Simulation summary

According to PET-MAD (a learned potential), a Σ17(410) grain boundary in Cu with its roomy atom taken out and S for its tight atom has a grain boundary segregation energy per defect of -0.473 eV and an excess volume per unit grain boundary area of 1.26 Å. According to r²SCAN (VASP, unrelaxed), the P dopant occupying Si site 2 in layer 3 of an amorphous Ti0.62(Si,Ge)0.38 contact to Si0.5Ge0.5 (2 Ge and 2 Si nearest neighbors, sample 1) has an E_seg relative to the bulk of -0.714 eV and an electron SBH shift of -0.517 eV. At the PET-MAD (a learned potential) level, Tl migration along the Si¹⁺–Si¹⁺–O path at the Si(110)/SiO2 interface under -1.2% strain (model A, entry 29, Si–Si bond length 2.38 Å, Si–O–Si bond angle 143°) shows a formation energy with the atom's chemical potential taken in crystalline Si of 2.33 eV and a ΔE of the hop of -1.08 eV. At the CCSD(T) at the basis limit level, the insertion of BCl into the H3C–Si(OH)3 bond shows a barrier to insertion of 88.09 kJ/mol, a product energy relative to separated reactants of -226.38 kJ/mol and a singlet–triplet gap of the inserting species of 247.59 kJ/mol. According to PET-MAD (a learned potential, unrelaxed), gallium incorporated on the silicon site surrounded by 3 Ti, 2 Ge and 1 Si (plane 1, site 1) in sample 3 of Si0.5Ge0.5 contacted with amorphous Ti0.62(Si,Ge)0.38 has an E_seg relative to the bulk of 0.12 eV. At the the mean of r²SCAN and BEEF-vdW level, oxygen on +2.2%-strained Pt_ML/Os/Re(0001) shows an oxygen adsorption energy (θ = 1/4 ML) of -0.824 eV, an O adsorption energy (θ = 1/4 → 1/2 ML) of -0.448 eV, a differential O chemisorption energy (1/2 → 1 ML) of 0.474 eV, a perpendicular stretch frequency ν_⊥ of O adatoms at 1/4 ML of 427 cm^-1 and a swap energy of the two topmost layers of the oxygen-covered surface of -0.072 eV per atom. According to LDA (Quantum ESPRESSO, on a learned potential's structure), a Σ5(310) Mo grain boundary with S at interstitial sites 1 and 3 has a grain boundary segregation energy per defect of -2.04 eV and a grain-boundary energy γ_GB of -2.49 J/m². According to MP2 (Psi4), the insertion of Ga(PH2) into the H3C–SiH3 bond has a barrier to insertion of 141.91 kJ/mol, a product energy relative to separated reactants of -55.83 kJ/mol and a singlet–triplet gap of the inserting species of 198.27 kJ/mol. According to PET-MAD (a learned potential), a Σ3(112) boundary in molybdenum containing an interstitial oxygen impurity at site 1 has a grain boundary segregation energy per defect of -2.18 eV and an excess volume per unit grain boundary area of 0.492 Å. At the PET-MAD (a learned potential, unrelaxed) level, the As dopant occupying Si site 1 in layer 5 of an amorphous Ti0.33(Si,Ge)0.67 contact to Si0.5Ge0.5 (1 Ge and 3 Si nearest neighbors, sample 4) shows an E_seg relative to the bulk of 0.0486 eV. At the a tunnelling model on r²SCAN (VASP, relaxed) level, substitutional S on Ge site 2 of plane 2, with 4 Ge nearest neighbors, in sample 1 of an amorphous Ti0.50Ge0.50 contact to Ge shows a log₁₀ of contact resistivity ρ_c in Ω-cm² of -9.57. According to r²SCAN (VASP, relaxed), S for Ge in plane 1 (site 3, with 1 Ti, 2 Ge and 1 Si as neighbours) at a contact of amorphous Ti0.33(Si,Ge)0.67 on Si0.5Ge0.5, sample 2 has an E_seg relative to the bulk of -1.49 eV, an electron SBH shift of -0.657 eV and a volume increase due to the dopant of 2.78 Å^3. According to PET-MAD (a learned potential, unrelaxed), antimony incorporated interstitially in an amorphous Ti0.50(Si,Ge)0.50 film contacting Si0.5Ge0.5 (site 3 of sample 16, with 6 titanium, 4 germanium and 1 silicon neighbors) has an E_seg relative to the bulk of 11.7 eV. According to PET-MAD (a learned potential), O2 on a Cu monolayer on Rh(111) with 3/8 ML of preadsorbed O next to the pair has a ΔE‡(O2 dissociation) of 0.00 eV and a reaction energy for dissociative O2 adsorption of -2.27 eV. At the PET-MAD (a learned potential) level, Σ7(123) Mo GB (form 2) + C_i (site 1) shows a grain boundary segregation energy per defect of -1.59 eV, a grain-boundary energy γ_GB of 1.48 J/m² and an excess volume per unit grain boundary area of 0.344 Å. At the PET-MAD (a learned potential) level, the Ru (10-15) GB with S at both interstitial site 3 and the large-volume substitutional site shows a grain boundary segregation energy per defect of -0.981 eV, a grain-boundary energy γ_GB of 0.724 J/m² and an excess volume per unit grain boundary area of 0.943 Å. At the BEEF-vdW (VASP) level, atomic oxygen on the Ir(111) surface shows an oxygen adsorption energy (θ = 1/4 ML) of -1.42 eV, an O adsorption energy (θ = 1/4 → 1/2 ML) of -1.16 eV, a differential O chemisorption energy (1/2 → 1 ML) of -0.266 eV and a change in surface work function upon adsorption of 1/4 ML of 0.53 eV. At the BEEF-vdW (VASP) level, atomic oxygen on the Nb(110) surface shows an oxygen adsorption energy (θ = 1/4 ML) of -4.72 eV, a change in surface work function upon adsorption of 1/4 ML of -0.0043 eV and a perpendicular stretch frequency ν_⊥ of O adatoms at 1/4 ML of 463 cm^-1. According to PET-MAD (a learned potential, grain ang: 20, relaxed ang: 15), the Σ9(221) interface in a bicrystal of molybdenum has a grain-boundary energy γ_GB of 2.00 J/m² and an excess volume per unit grain boundary area of 0.197 Å. At the PET-MAD (a learned potential) level, a Σ3(111) grain boundary in Mo with C in hole 1 and O in hole 3 and S for its tight atom shows a grain boundary segregation energy per defect of -1.10 eV and an excess volume per unit grain boundary area of 1.67 Å. At the r²SCAN (our DFT code, on a learned potential's structure) level, a Σ17(410) grain boundary in W, second form, with B in hole 2 shows a resistance-area product of 1.152 fΩ m². At the r²SCAN (CP2K, relaxed) level, the Si jump along the Si(IV)–O–Si(IV) linkage in the amorphous SiO2 network (model G, crossing no. 21, Si–O–Si angle of 130°) shows a ΔE of the hop of -0.422 eV and an activation energy for migration of 0.00519 eV. According to PET-MAD (a learned potential, unrelaxed), B for Si in the film (site 8, with 7 Ti and 3 Si as neighbours) at a contact of amorphous Ti0.50Si0.50 on Si, sample 17 has an E_seg relative to the bulk of -0.886 eV. According to r2SCAN meta-GGA, Sb-doped a-Ti0.50Si0.50/Si contact sample 23 (dopant on Si site 3, layer 2, coordination: 2 Ti + 3 Si) has a volume increase due to the dopant of 9.30 Å^3, a residual energy following removal of the dopant impurity of 0.00070 eV and an abs(ΔV) remaining after removal of the dopant of 0.076 Å^3.